HSE gives VPd2Pt [P4/mmm] (-0.8% biaxial strain in the (100) plane) a density of states within about 0.2 eV of the Fermi level of 0.407 states/eV per atom, a spin polarisation near the Fermi level of 30.59 %, a largest spin moment on one atom of 1.709 μB, an energy relative to the unstrained cell of 1.773 meV/atom and a mean in-plane stress, positive in tension of -2.371 GPa.
HSE gives CrB-type VB [Cmcm] (-0.8% uniaxial strain along [010]) a lowest optical phonon at the zone centre (negative if imaginary) of 264.7 cm⁻¹.
GGA-PBEsol predicts that ordered In0.5Ga0.5As [Pmm2, #25] has a lowest optical phonon at the zone centre (negative if imaginary) of 28.44 cm⁻¹.
r²SCAN gives TaNbWSi6 [Fmm2, #42] a volume of 14 Å³/atom.